Simulation summary

crystal & space group & system & method & remark & ΔEB(Ir 4f) relative to Ir_i (q = +1) [eV] \\
\hline
wurtzite GaN & #186 & point defect Ir(i), charge -1, atom: Ir with 3 N at 2.10 to 2.49 Å and 5 Ga at 2.19 to 2.54 Å, part of the defect & HSE06 ΔSCF on r²SCAN geometries & such values missed their lab check, which had only other elements; the frozen core may make Ir's shifts too large & -3.11 \\